originally adsorbate-free (101) facet of anatase TiO₂ after an uptake of 0.9 HCl per nm², 1.16 nm² cell; rev-vdW-DF2//r2SCAN+rVV10; modification-induced vacuum level shift, measured against the potential deep inside the slab: 0.25 eV
initially bare Cu(110), then modified (added Cl: 1.4 per nm²), recoil ejection of CuCl from the surface, kick along the outward normal to the group CuCl as a whole with ligands that it shared with its neighbours, which has 7 Cu-Cu and 1 Cl-Cu bonds to the surface and whose Cu lies 1.83 Å below the highest atom, 0.72 nm² cell at 0 K, one trajectory after a recoil of 4.452 eV; r2SCAN molecular dynamics; magnetization integrated over the atomic spheres of the CuCl at 273.79 fs: 0.00 Bohr magnetons
atomic Cl adsorbed on fluorinated monoclinic HfO2(001), with 7.6 bridging F per nm², coverage 0.95 per nm²; r2SCAN+rVV10 (remark: one of several forms of this termination; the surface is metastable, as it has a lower form); shortest Cl(adsorbate)-Hf(surface) bond length: 2.54 angstrom
free-standing wurtzite (P6_3mc) AlN(101̄0) slab with 6 cation layers, 2×1 cell, with 2 HF taken up on each face per 31 Å² cell; r2SCAN+rVV10 (remark: not checked against measurements); avg. cation Bader charge, cation layer no. 1 from surface, avg. of both faces: 2.43 e; avg. cation Bader charge, cation layer no. 2 from surface, avg. of both faces: 2.42 e; avg. cation Bader charge, cation layer no. 3 from surface, avg. of both faces: 2.42 e
gas-phase dissociation Zr(OEt)3 → Zr(OEt)2 + OEt; r2SCAN-D4//ωB97X-D3(BJ) (remark: not checked against measurements; a ground state's spin is unsure; a structure keeps a stray imaginary mode); 0 K bond dissociation energy: 5.03 eV
a-SiO₂ slab with 4.1 surface OH per nm², (cyclopentadienyl)indium adsorbed on a full inhibitor layer of (dimethylamino)trimethylsilane (bound by SiMe3(NMe2) + H* → SiC3H9* + C2H7N; 2.8 per nm²), less one molecule per cell,, 1.45 nm² cell; HSE06-D3(BJ)//r2SCAN+rVV10 (remark: not checked against measurements; one patch of a glass that a learned potential made; the slab has a lower form); molecular adsorption energy (negative if bound): -0.66 eV
cyclo[CH₂CH₂CH₂CH₂CH₂CH₂]* on N/Ti-terminated TiN(100); rev-vdW-DF2 (remark: this method missed its lab check on binding energies); ΔG_ads (harmonic approximation, 200 °C, 10 Pa): 0.63 eV; ΔG_ads (harmonic approximation, 300 °C, 10 Pa): 0.85 eV; ΔG_ads (harmonic approximation, 400 °C, 10 Pa): 1.06 eV
reaction of [Fe(H₂O)₆]²⁺ with C₂H₄NO₂⁻ in water to give [Fe(C₂H₄NO₂)(H₂O)₄]⁺ and 2 H₂O, ligand, in any protonation state: glycinate; r2SCAN-D4/SMD//B3LYP-D4 with 12 explicit outer waters (remark: the same calculation in ωB97M-V/SMD missed its lab check; the method's mean absolute error on like measurements is 1.9 log units); log K for binding at 25 °C: 4.5
cobalt disilicide (Fm3̄m, cubic), freestanding (111) thin film (t = 4.91 nm), 48 atomic layers, both faces Si-terminated and cut 0.77 Å above the next Co layer; RPBE on rescaled r2SCAN geometries (remark: not checked against measurements); energy ΔE above the bulk crystalline phase (T = 0 K): 0.043 eV/atom; excess energy per unit nominal surface area at 0 K: 1.33 J/m2
amorphous InGaZnO4 (cooled at 3 K/ps), Ga atom (bonded to 5 O; to 6 O without the defect; 2.06 Å from the defect) at an O vacancy (charge 0; the missing O was bonded to 2 In, 1 Ga and 1 Zn; nearest metals Zn at 1.5 Å, In at 1.9 Å, Ga at 2.1 Å, In at 3.0 Å and Ga at 3.6 Å); r²SCAN (remark: such values missed their lab check; a learned potential made the glass; includes a lasting rearrangement of the glass; the sign means little, as η is near 1); quadrupole interaction constant C_Q of the ⁷¹Ga nucleus: -16.8 MHz; electric-field-gradient (EFG) asymmetry η: 0.90
Pca2₁ HfO₂ with La on 12.5% and Nb on 12.5% of the cation sites, stress-free, one quasi-random Hf24La4Nb4O64 cell; r2SCAN+rVV10 (remark: not checked against measurements); bulk modulus (Voigt–Reuss–Hill average): 157 GPa; Hill average of the shear modulus, μ_H: 90 GPa
gas-phase reaction SnF2(OH)2 → SnF2(OH) + OH; PBE0-D3(BJ); Sn-O bond length to the leaving ligand in the reactant: 1.924 angstrom; total Mayer-Wiberg bond order to the leaving ligand: 0.81; relaxed force constant of the bond that breaks: 378 N/m; q_Bader(leaving ligand) in the reactant: -0.58 e; electronic dissociation energy with fragments kept at their geometries in the reactant: 366 kJ mol⁻¹
clean (0001) surface of ruthenium, N atom (in C2H6N; bonded to 2 C, and to 2 Ru of the surface) of the adsorbed product of the step SiMe3* → SiMe2* + Me* (earlier: SiMe3(NMe2) dissociates at its bond to NMe2), coverage 0.99 per nm²; PBEsol ΔSCF on r2SCAN+rVV10 geometries (remark: not checked against measurements; the product may have lower forms); N 1s core-electron binding energy shift (ΔCEBE) from N with 2 C and one Si as bonded neighbours in an isolated DMATMS molecule, adsorbate-free work function added: -0.02 eV
CdF₂(111) slab, reaction Cd* + 2 F* + CH3COOH(g) → Cd vacancy + CdF(CH3COO)(g) + HF(g) at a top Cd atom (originally bonded to 7 F), 1.50 nm² cell; RPBE//r2SCAN+rVV10 (remark: r2SCAN+rVV10 missed its lab check on which materials etch); overall reaction energy, normalised to the number of atoms removed: 2.23 eV
NbP2 (C2/m); rev-vdW-DF2 (remark: not checked against measurements); enthalpy of formation at 298 K from solid Nb and black phosphorus (harmonic approximation): -0.743 eV/atom
free-standing 2H-WSe₂ monolayer with an adsorbed Au atom; dielectric-dependent range-separated hybrid r2SCAN; thermodynamically stable charge state with the Fermi level at mid-gap: 0.00 e; stable charge state, max.: 1 e; most negative thermodynamically stable charge: -1 e